{"formula": "wurtzite GaN", "sg": "No. 186", "case": "-3% (11-20) biaxial strain", "xc": "PBE+D3(BJ)", "total energy per atom referenced to zero strain [meV/atom]": 24.94, "mean in-plane stress σ_∥ (positive = tensile) [GPa]": -11.32}
{"formula": "Mg14AlSb", "sg": "No. 187", "xc": "MACE-MPA-0 (machine-learned potential)", "ΔE_f [eV atom⁻¹]": 0.0}
{"formula": "Y2O2Se", "sg": "No. 164", "case": "-2% [0001] uniaxial strain", "xc": "GGA-PBEsol", "orientationally averaged effective hole mass (harmonic average) [m0]": 0.662, "total energy per atom referenced to zero strain [meV/atom]": 3.560, "σ_uniaxial (tensile > 0) [GPa]": -3.378}
{"formula": "HfSnO4", "sg": "No. 65", "case": "+1.2% [001] uniaxial strain", "xc": "GGA-PBEsol", "distance from tin to the furthest atom in its first coordination sphere [Å]": 2.090, "avg. transverse strain ε_T [%]": -0.398}
{"formula": "wurtzite MgO", "case": "+0.8% [11-20] uniaxial strain", "xc": "rigid-ion Morse (force field)", "total energy per atom referenced to zero strain [meV/atom]": 0.156, "σ_uniaxial (tensile > 0) [GPa]": 0.507}
{"formula": "ZrTiNb2N4", "sg": "No. 160", "xc": "PET-OMat-S (machine-learned potential)", "wavenumber of the lowest-lying optical phonon at the Brillouin zone centre (negative if imaginary) [cm⁻¹]": 105.4}
{"formula": "Li2Ag3MnF8", "sg": "P1", "xc": "r²SCAN", "largest local spin magnetic moment μ_spin [Bohr magnetons]": 3.760}
{"formula": "InP", "sg": "P63/mmc", "experimental value": "InP (F-43m): formation enthalpy = -88.7 kJ/mol (298 K)", "xc": "PET-MAD-S 1.6 (machine-learned potential)", "ΔE_f [eV atom⁻¹]": 0.0}
{"formula": "Al4AsSb3", "sg": "No. 38", "xc": "PET-MAD-S 1.6 (machine-learned potential)", "wavenumber of the lowest-lying optical phonon at the Brillouin zone centre (negative if imaginary) [cm⁻¹]": 46.58}
{"formula": "NiCu2Ti", "sg": "F-43m", "case": "on the lattice of AgCu2Ti", "xc": "GGA-PBE", "mean density of states in a window of roughly ±0.2 eV centred on E_F [states/eV per atom]": 1.036, "average Fermi velocity [10⁵ m/s]": 3.002, "largest local spin magnetic moment μ_spin [Bohr magnetons]": 0.000}
{"formula": "TiGe2O6", "sg": "No. 21", "case": "lattice parameters set to SnGe2O6 values", "xc": "LDA", "average distance from each atom to its closest neighbor [Å]": 1.747, "average Ti-site bond length (4 nearest neighbors) [Å]": 1.799}
{"formula": "ZrSi3Ge4", "sg": "Cm", "xc": "PBE+rVV10L", "remark": "doubtful: it includes the strain energy of another functional's geometry", "ΔE_f [eV atom⁻¹]": -0.1}